HgGeSe in P21/m by r2SCAN+rVV10 => formation energy per atom -0.1 eV per atom
orthorhombic Co3Ni2O8 in No. 44 by r²SCAN => ρ_calc 5.54 g/cm3, signed distance to the hull of all other phases (positive above) 16 meV atom⁻¹, atomization energy per atom 4.72 eV per atom
orthorhombic MgV2O6 (magnesium metavanadate) in No. 62 by HSE => theoretical minimum direct band gap 3.53 eV
NdFe2Ge2 in I4/mmm by r²SCAN => atomic volume 18 Å³/atom